Computed values

Within r2SCAN meta-GGA, B on Si's site at the Si core of the 30° Shockley partial in SiC [F-43m] (Burgers vector 1/6⟨112⟩, line along ⟨110⟩, glide plane (111), core structure: glide set, with its core atoms paired along the line, one defect per 12.3 Å of line) is found to have a nearest-neighbor distance of B at the dislocation core, charge state +1 of 1.61 Å, a Löwdin Q(B), core site, charge state +1 of 0.19 e, a distance of the lowest-energy site from the dislocation core centre, charge state +1 of 0.6 Å and a ΔV/V (Voronoi) of its most favorable site in the clean core (q = +1) of 11.1 %.